Calculations on Cu₃(PO₄)₂·H₂O [C2/c] with r2SCAN+U yield an E_above_hull of 0.0 meV per atom and a calculated density of 4.07 g/cm^3.
Calculations on MoTe3SeBr [P-1] with r2SCAN+rVV10 yield a calculated Eg (direct) of 1.12 eV and a calculated E_gap with SO coupling of 1.10 eV.
Calculations on Ni₇GaBi₂As₂ [I4/mmm] with DFT (r2SCAN) yield a worst-axis ρ0λ of 39.2 ×10⁻¹⁶ Ω m².
Calculations on Hf3Zr3AlSb2 [P-62m] with DFT (r2SCAN) yield an elastic stiffness C11 of 215 GPa, an elastic stiffness C12 of 83.6 GPa, an elastic stiffness C13 of 82.9 GPa, an elastic stiffness C33 of 150 GPa and an elastic stiffness C44 of 72.6 GPa.